DFT results

* Co1 Cu1 Sn2 (space group No. 164), -1.5% equibiaxial strain in (11-20): WC electronic DOS in a window of about ±0.2 eV centered on the Fermi energy 0.636 states/eV per atom, Fermi velocity averaged over the Fermi surface 5.478 10⁵ m/s
* O6 Sc1 Sn2 Ta1 (space group No. 38): MACE-MPA-0 (machine-learned potential) G_Hill 30.68 GPa, Hill Young's modulus EH 82.75 GPa
* S1 Te1 Zn2 (space group No. 160), uniaxial strain ε = +2.25% along [0001]: Stillinger-Weber (force field) strain energy 3.648 meV per atom, uniaxial stress σ (positive in tension) 2.131 GPa
* zinc-blende niobium nitride: GGA-PBEsol electronic DOS in a window of about ±0.2 eV centered on the Fermi energy 0.672 states/eV per atom, Fermi velocity averaged over the Fermi surface 3.819 10⁵ m/s, total energy with respect to the NaCl-type structure 337.2 meV per atom